Simulation summary

r2SCAN meta-GGA run on Ru2Pt3 (space group I4/mmm, #139) finished: shear elastic modulus = 124 GPa, elastic modulus = 326 GPa
r2SCAN meta-GGA run on Ba15YZr4Ti12O48 (space group Cm, #8) finished: shear elastic modulus = 85 GPa, elastic modulus = 210 GPa
r2SCAN meta-GGA run on Li2PbO3 (space group C2/c, #15) finished: shear elastic modulus = 53 GPa, elastic modulus = 132 GPa
r2SCAN+rVV10 run on Ta3Al (space group Cmcm) finished: shear elastic modulus = 84 GPa, elastic modulus = 220 GPa